{"formula": "Si vacancy near the SiO2/Si(001) interface (model 3)", "case": "2.0 Å on the Si side of interface 2, site bonded to 4 Si atoms", "xc": "HSE06 hybrid DFT", "remark": "one site in one model; shallow levels aren't counted; the defect moves or rebonds away from this site; includes a wider rearrangement of the stack", "defect charge stable across the Si bandgap [e]": 0.00}
{"formula": "an O vacancy near the interface of HfO2/SiO2 on Si(001)", "case": "0.9 Å into the amorphous SiO2 from interface 4, the lower (001) face of Si against SiO2, at a site bonded to 2 Si", "xc": "HISS", "remark": "one site in one model; shallow levels aren't counted", "defect charge stable across the Si bandgap [e]": 0.00}
{"formula": "Si2N• center near the Si2N2O/Si(001) interface", "case": "4.7 Å into the a-Si2N2O from interface 2", "xc": "TASK", "remark": "one site in one model; shallow levels aren't counted", "defect charge stable across the Si bandgap [e]": -1}
{"formula": "V_O defect in the interface region of HfO2 on Si(001)", "case": "2.6 Å into amorphous HfO2 from interface 2, the lower (001) face of Si against HfO2, site bonded to 3 Hf", "xc": "HISS", "remark": "one site in one model; shallow levels aren't counted; a lower structure may be missing", "defect charge stable across the Si bandgap [e]": 2}
{"formula": "an O vacancy near the interface of Si4O5N2 on Si(001)", "case": "0.3 Å into the amorphous Si4O5N2 from interface 1", "xc": "HISS", "remark": "one site in one model; shallow levels aren't counted", "defect charge stable across the Si bandgap [e]": 0.00}
{"formula": "N dangling bond (backed by three Si) near the interface of Si3N4 on Si(111)", "case": "5.1 Å into the a-Si3N4 from interface 1", "xc": "r2SCAN meta-GGA", "remark": "one site in one model; shallow levels aren't counted", "defect charge stable across the Si bandgap [e]": -1}